{"compound": "AgSeTl", "space_group": "P4/nmm, no. 129", "method": "hybrid DFT (HSE06)", "ΔH_f [eV/atom]": -0.3, "observed": "AgSeTl (phase not stated): formation enthalpy -74.3 kJ/mol (298 K, EMF)"}
{"compound": "HfNiPdZn", "space_group": "F-43m, no. 216", "method": "DFT (PBEsol)", "ΔH_f [eV/atom]": -0.5}
{"compound": "cubic antiperovskite Ca3OSn", "method": "DFT (r2SCAN)", "ΔH_f [eV/atom]": -1.8}
{"compound": "Ag2BrClCsI", "space_group": "Pmmn, no. 59", "system": "superlattice, 2/2 stacking", "method": "DFT (r2SCAN)", "directional harmonic mean hole mass ⟨1/m_h*⟩⁻¹ [m0]": 1.069}
{"compound": "BrO2SbSr", "space_group": "P21/m, no. 11", "method": "DFT (PBEsol)", "m_e* [m0]": 0.89}
{"compound": "Mo2PSi", "space_group": "Pmc21, no. 26", "system": "superlattice, 1/1 stacking", "method": "DFT (r2SCAN)", "cell volume per atom [Å³ per atom]": 15}
{"compound": "WMoAsPBr2", "space_group": "P3m1", "system": "1 + 1 superlattice", "method": "SevenNet-0+D3(BJ) (machine-learned potential)", "remark": "doubtful: it relaxed to a cell whose proportions differ from the given one's by over 8%", "ΔH_f [eV/atom]": -0.4}
{"compound": "AgLaPd2Al2", "space_group": "P-3m1", "method": "optB88-vdW", "calculated band gap [eV]": 0.0}